{"compound": "near-interface O vacancy in polar-face SiO2/4H-SiC interface model 3", "system": "interface 2, 4H-SiC (000-1) (C face)/amorphous SiO2, d = 5.2 Å into the SiO2, site bonded to 2 Si atoms", "method": "HSE06", "remark": "one site in one model; shallow levels aren't counted", "favored charge state with the Fermi energy at the 4H-SiC VBM [e]": 2, "stable charge state for E_F at the 4H-SiC conduction band minimum [e]": 0.00}